Computed values

| Formula | Case | Theory | Remark | Result |
|---|---|---|---|---|
| (001) face of silicon (2×1 structure, rest of the surface covered with H) | band of the umbrella of GeH3 bonded to Ge (one mode per cell) at the reacting site before the step GeH3* → GeH* + H2(g) (at the two atoms of one dimer (Ge-GeH3 and Ge-H)), cell area 2.4 nm² | PBEsol | not checked against measurements; rough, from few k-points | in-plane IR intensity per cell (x + y) 150 km/mol |
| hydroxylated α-cristobalite SiO2(101) (single silanols, 4.9 OH/nm²) | band of the O-H stretch of weakly hydrogen-bonded OH bonded to Hf and Si (one mode per cell) at the reacting site after the step O-HfCl3* + H2S → O-HfCl2(SH)* + HCl (earlier: HfCl4 binds at O-H and loses Cl as HCl), cell area 1.6 nm² | PBEsol | not checked against measurements; the product may have lower forms | IR intensity per cell from the dynamic dipole normal to the surface 1.6 km/mol |